Computed values

[DFT (r2SCAN)] monoclinic HfO2, Lu–In complex (Lu_Hf–In_Hf), net spin moment: 0 μB for charge 0, 1 μB for charge -1 (remark: one charge is never the lowest (negative U)): configuration coordinate displacement ΔQ for the 0/-1 transition = 6.31 amu^½ Å, largest atom displacement on changing charge state, 0/-1 = 1.02 angstrom
[ωB97M(2) with measured sublimation enthalpies] reaction Co(EtCp)2(g) + 14 NH3(g) → Co(s) + 14 HCN(g) + 23 H2(g) (remark: the same calculation in ωB97M-V missed its lab check): ΔrH(298 K) = 25.95 eV
[PBEsol + dilute-defect thermodynamics] orthorhombic Ni5Al3 (Cmmm), added Al atom, on the Ni sublattice, displacing the host Ni, axes chosen with a < b (remark: not checked against measurements; may not be converged with the cell's size; may depend on the cell's size): effective energy of formation of the defect at low temperature, stoichiometric crystal = 4.05 eV
[r²SCAN with HSE06 band edges] Aurivillius-phase SrBi2Ta2O9 (Cmc2_1), Mg atom occupying a Bi lattice site (Mg_Bi) (remark: the host's gap is unsure; the carriers probably lie mostly on the host's atoms; this method missed its lab check): (+/-) thermodynamic transition level above the valence band edge = 1.01 eV, (+/-) thermodynamic transition level below the conduction band edge = 2.76 eV